Simulation summary

Task: estimate the harmonic transition-state theory on optB88-vdW//rev-vdW-DF2 result for the surface reaction MoO2Br2_ad → MoO2Br_ad + Br_ad on Si-terminated MoSi2(112) (tetragonal phase) in the presence of 12.1 coadsorbed O per nm² (1.24 nm² cell) (remark: the same calculation in rev-vdW-DF2 missed its lab check on clean surfaces' barriers; the surface itself rearranges; the layer rearranges into a higher form than its reference, and a lower one may exist; it may split as it lands; the layer has a lower arrangement that the search missed; may include a further rebuilding of the surface).
Answer: log10 k_fwd (s⁻¹) at 200 °C -12.7, log10 k_fwd (s⁻¹) at 300 °C -8.7 and log10 k_fwd (s⁻¹) at 400 °C -5.9